BaLaZn2Si2 (barium lanthanum zinc silicide) (P-3m1, #164), (11-20)-oriented surface, 6.4 Å film by HSE06 -> workfunction 3.36 eV
InRhCu10 intermetallic (Cm, #8) by WC (remark: doubtful: it includes the strain energy of another functional's geometry) -> energy of mixing ΔE_mix (reference states: RhCu5 and InCu5, both in space group Amm2) -45.53 meV per atom
Au2N4TeSe (P1) by HSE06+D3(BJ) -> theoretical band gap 1.63 eV
CaAg2Ga2 (P4/nmm), neutral N interstitial, 30-atom cell by LDA -> D(E) averaged from about 0.4 eV below to about 0.4 eV above EF 0.398 states/eV per atom